DFT results

## CuNi2Ru (No. 160), (11-20) face, 6.4-Å-thick slab
PBEsol results
surface energy: 2.5 J/m²

## SnAg2Ba5 (No. 69), substitutional zinc on the silver site (Zn_Ag), site fraction 1/8
r²SCAN results
substitution energy: 0.2 eV